First-principles data

r2SCAN+D3(BJ) gives GeHfO$_{4}$ (No. 186) (remark: without LO-TO splitting) a top optical phonon of 1038 cm-1.
Tersoff (force field) predicts that GeSi$_{5}$ (No. 156) (remark: without LO-TO splitting) has a top optical phonon of 525 cm-1.
SevenNet-l3i5 (machine-learned potential) gives Sr$_{2}$PbNbO$_{6}$ (No. 225) (remark: without LO-TO splitting) a top optical phonon of 717 cm-1.
MEAM (force field) predicts that MnFe$_{4}$ (No. 139) (remark: doubtful: it relaxed to a cell whose proportions differ from the given one's by over 8%; without LO-TO splitting) has a top optical phonon of 229 cm-1.